Computed values

## rhombohedral Hg$_3$Se$_2$Te$_2$Zn in R3m, (11$\bar{2}$0) face, film thickness 6.6 Å
GAM results
computed bandgap energy: 0.9 eV

## MoWVSe6 in Cm
rev-vdW-DF2 results
cell volume per atom: 20 Å³ per atom

## CdZnTe2 in Pmc21, (010) surface, 7.7 Å film
DFT-PBEsol results
computed bandgap energy: 1.6 eV

## trigonal Cr$_2$PdTe$_6$ in P$\bar{3}$1m
PBEsol+SOC results
DOS within ~0.2 eV of E$_F$: 0.427 states/eV per atom
largest on-site spin moment: 2.778 μ_B
largest magnitude of the atomic orbital moment μ$_L$: 0.016 μ_B

## tetragonal CoIrTi$_4$ in P4/mmm, (101) face, film thickness 11.5 Å
DFT-r2SCAN results
mean NN distance: 2.553 Å
geometric slab thickness excluding atomic radii: 10.59 Å
minimum atomic pair distance r$_{min}$: 2.392 Å

## O1-NiO2 in P-3m1, Br substituting for O, 5.56% Br
r2SCAN+D3(BJ) results
total magnetic moment per cell: 1 μ_B
largest on-site spin moment: 0.290 μ_B

## cubic C$_6$N$_6$NiPt in Fm$\bar{3}$m, neutral antisite carbon on the nitrogen sublattice, 28-atom supercell
PBEsol+SOC results
total magnetic moment per cell: 3 μ_B
largest on-site spin moment: 1.572 μ_B
largest magnitude of the atomic orbital moment μ$_L$: 0.114 μ_B

## rhombohedral Cl$_3$Co in R$\bar{3}$
r2SCAN+rVV10 results
cell volume per atom: 20 Å³ per atom

## orthorhombic Cu$_2$NiO$_3$ in Pmmn, (010) face, film thickness 4.7 Å
DFT-HSE06 results
remark: not the ground state; doubtful
E$_{vac}$ − E$_F$: 4.5 eV

## tetragonal SnTa$_2$ in I4/mmm, (101) face, film thickness 9.8 Å
r2SCAN+SOC results
DOS within ~0.2 eV of E$_F$: 0.820 states/eV per atom

## MnCoB2 in Pmc21, neutral B vacancy (site 1 of 2), 32-atom cell
BEEF-vdW results
DOS within ~0.4 eV of E$_F$: 0.664 states/eV per atom
spin polarization near the Fermi level: -41.23 %
total magnetic moment per cell: 19.56 μ_B
largest on-site spin moment: 2.454 μ_B

## rhombohedral Co$_3$Hf$_2$Sc$_2$ in R$\bar{3}$m
DFT-PBEsol results
bulk modulus B$_0$: 131 GPa

## tetragonal CoCuNi$_2$ in I4/mmm, (100) face, film thickness 7.0 Å
mTASK results
E$_{vac}$ − E$_F$: 4.2 eV

## tetragonal AgCu$_3$ in P4/mmm, (110) face, film thickness 7.6 Å
BEEF-vdW results
remark: doubtful
DOS within ~0.2 eV of E$_F$: 0.343 states/eV per atom

## tetragonal AgBGeO$_4$ in I$\bar{4}$, neutral germanium vacancy, pure-element reservoirs, 28-atom supercell
DFT-r2SCAN results
formation energy: 8.1 eV

## trigonal CN$_2$O$_2$Y$_2$ in P$\bar{3}$m1, selenium dopant on a nitrogen site, 1 out of 18
DFT-HSE06 results
computed maximum bandgap in the neighbourhood of the Fermi energy: 3.705 eV
computed energy gap between occupied and unoccupied states: 0.763 eV
total magnetic moment per cell: 1 μ_B
largest on-site spin moment: 0.285 μ_B

## monoclinic CaLaPtSi in Pm
DFT-r2SCAN results
DOS within ~0.4 eV of E$_F$: 0.652 states/eV per atom
G$_{VRH}$: 23.10 GPa
E$_{Hill}$: 62.25 GPa
highest Γ-point phonon frequency of the simulation cell: 315.4 cm⁻¹
Ca$_2$PtSi–La$_2$PtSi mixing energy (P21/m endmembers as reference): 1.491 meV atom⁻¹
Poisson's ratio (Voigt–Reuss–Hill average): 0.348

## tetragonal GaPd$_6$Zr in P4/mmm, neutral antisite palladium on the gallium sublattice, 32-atom supercell
DFT-r2SCAN results
DOS within ~0.4 eV of E$_F$: 0.565 states/eV per atom

## triclinic Ir$_4$N$_3$P$_5$ in P1
DFT-r2SCAN results
cell volume per atom: 13 Å³ per atom

## hexagonal GaO$_3$V in P6$_3$/mmc, (10$\bar{1}$0) face, film thickness 10.9 Å
DFT-r2SCAN results
largest on-site spin moment: 1.686 μ_B

## rhombohedral AuNSr$_2$ in R$\bar{3}$m, (11$\bar{2}$0) face, film thickness 7.6 Å
rev-vdW-DF2 results
VBM depth below vacuum: 2.9 eV

## W5Mo3 in R32, (10-10) surface, 8.2 Å film
DFT-HSE06 results
DOS within ~0.2 eV of E$_F$: 0.650 states/eV per atom

## Ta2NbAg6 in R-3m
SOGGA results
cell volume per atom: 16 Å³ per atom

## α-NbO$_2$ in I4$_1$/a, neutral oxygen vacancy (site 4 of 4), 48-atom simulation cell, Nb-rich chemical potentials
MS2 results
remark: doubtful: it includes the strain energy of another functional's geometry
formation energy: 2.0 eV

## orthorhombic Cu$_3$S$_4$Sb in Pmn2$_1$, mercury dopant on a copper site (site 1 of 2), 1 out of 12
BEEF-vdW results
DOS within ~0.4 eV of E$_F$: 0.371 states/eV per atom

## tetragonal PdSi$_3$Sr in I4mm, (100) face, film thickness 4.3 Å
r2SCAN+SOC results
E$_{vac}$ − E$_F$: 3.8 eV

## monoclinic Mn$_2$Ni$_7$Pt$_2$ in C2/m
MACE-MPA-0 (machine-learned potential) results
E$_{form}$: -0.1 eV atom⁻¹

## cubic Br$_6$Cs$_2$Ge in Fm$\bar{3}$m, (110) face, film thickness 15.1 Å
DFT-PBEsol results
VBM depth below vacuum: 6.4 eV

## tetragonal Br$_6$Cs$_2$DyLi in P4/mmm
DFT-PBEsol results
largest on-site spin moment: 4.801 μ_B

## BaCaZn, (100) film, about 14 Å thick (on the ordered crystal's own axes)
DFT (LDA) results
DOS within ~0.2 eV of E$_F$: 0.884 states/eV per atom

## tetragonal CrLi$_2$NaO$_4$ in I$\bar{4}$2m, strontium dopant on a sodium site, 1 out of 4
DFT-HSE06 results
remark: doubtful: it includes the strain energy of another functional's geometry
substitutional energy: -1.9 eV

## tetragonal Ir$_2$MnMo in P4/mmm, neutral interstitial oxygen, 32-atom supercell
DFT-r2SCAN results
remark: doubtful
DOS within ~0.4 eV of E$_F$: 0.641 states/eV per atom
spin polarization near the Fermi level: -0.27 %
total magnetic moment per cell: 11.51 μ_B
largest on-site spin moment: 2.904 μ_B